Simulation summary

Task: estimate the HISS result for the (010) facet of FeCo5Al6 (Cmmm) (film thickness 6.0 Å).
Answer: net moment 0.78 μB/atom

Task: estimate the r²SCAN result for the (110) surface of NpSb2 (Cmce) (8.6 Å film).
Answer: net moment 1.36 μB/atom

Q: What does GGA-PBEsol give for PdNi4 (C2/m)?
A: The net moment is 0.58 μB/atom.

Task: estimate the GGA-PBEsol result for the (11-20) facet of Co2NiCu3 (P3m1) (film thickness 4.9 Å).
Answer: net moment 0.68 μB/atom